DFT results

Formula, Symmetry, Functional, Calculated E_gap [eV]
ZrPdAl, Cmcm, DFT (r2SCAN), 0.00
orthorhombic Mg5HfPd6, "Immm, #71", DFT (r2SCAN), 0.00
orthorhombic CaScZr2N4, "Imma, #74", hybrid DFT (HSE06), 0.00
Sr3CrN4, Pnma, hybrid DFT (HSE06), 2.68
Li4TcH6, C2/c, hybrid DFT (HSE06), 1.54
monoclinic rubidium molybdate, -, hybrid DFT (HSE06), 5.97
cubic Hf3Pt3As4, "I-43d, #220", hybrid DFT (HSE06), 1.64
tetragonal CsKCa2As2, "P4mm, #99", hybrid DFT (HSE06), 1.93